First-principles data

compound; system; theory; remark; result
the reaction Ta((CH3)3CN)(N(CH3)2)2N* → Ta((CH3)3CN)(N(CH3)2)2* + N* on N-terminated ε-TaN(10-11); -; harmonic transition-state theory on optB88-vdW//rev-vdW-DF2; "the same calculation in rev-vdW-DF2 missed its lab check on barriers; no saddle was found on the path"; "200 °C forward rate constant, log10(k/s⁻¹) 5.0; 300 °C forward rate constant, log10(k/s⁻¹) 6.2; 400 °C forward rate constant, log10(k/s⁻¹) 7.1; log10 of the backward rate constant in site⁻¹ s⁻¹ at 300 °C and unit coverages 4.8"
Ru(0001), with a full layer of H in fcc hollows; "N atom (bonded to 2 C and Hf; N-C 1.45 Å, N-Hf 2.14 Å) of intact adsorbed Hf(NMe2)4, coverage 0.99 per nm²"; RPBE ΔSCF on r²SCAN+rVV10 geometries; "not checked against measurements; partly dissociated, with a bond stretched by over 18%; a bond of the surface opens"; N 1s core-level shift relative to N bonded to 2 C and Hf in gas-phase Hf(NMe2)4 (adsorbate-free surface's work function added) -0.80 eV